compound; symmetry; functional; remark; highest-frequency Γ mode without LO–TO splitting [cm⁻¹]
CdHg₂STe₂; I4̄m2; optPBE-vdW; without LO-TO splitting; 197
Ba₂GaSb₂; Cmc2₁; PET-MAD-S 1.6 (machine-learned potential); without LO-TO splitting; 158
Y3CuO; P4/mbm; LDA; without LO-TO splitting; 414
ordered Pb₃Cd₂Se₂Te₀.₅S₂.₅; Pm; PET-MAD-S 1.6 (machine-learned potential); without LO-TO splitting; 244